Simulation summary

C26H26S2 [P-1], at 1 GPa; rVV10 (remark: doubtful: two programs disagree under rVV10); m_e* 3.02 m0
Cd4GeO8Si [P2/m], (010)-plane biaxial strain: +2.4%, cell clamped out of plane; PBEsol; m_e* 0.14 m0